At the SOGGA level, a sodium-on-silicon substitution in orthorhombic PtSi (substituted fraction x = 1/16) (remark: doubtful: it includes the strain energy of another functional's geometry) shows a substitution energy of 1.18 eV.
According to hybrid DFT (HSE06), TiRuPtAl intermetallic (#99) has a density of states within about 0.4 eV of the Fermi level of 0.307 states/eV per atom.
According to DFT (PBEsol), Y₃GeTe₂ (#164) (remark: without LO-TO splitting) has a highest zone-center phonon frequency of 198 cm⁻¹.
According to hybrid DFT (HSE06), Ti₂Au₂AlTl intermetallic (#115) has a volume of 19.8 Å³ per atom.
At the HSEsol level, the (010) face of In₃GaPAs₃ (#8) (d_slab = 10.5 Å) shows an ionization potential of 5.40 eV.
According to HISS, the (110) face of Li₈Pb₃ intermetallic (#12) (d_slab = 12.1 Å) has a work function of 3.43 eV.
According to DFT (r2SCAN), Rb₂CuF₅ (rubidium copper fluoride) (#123) (remark: doubtful) has a calculated gap between filled and empty levels of 1.358 eV.
At the DFT (r2SCAN) level, a sheet of CdI2 shows an ionization potential of 6.70 eV.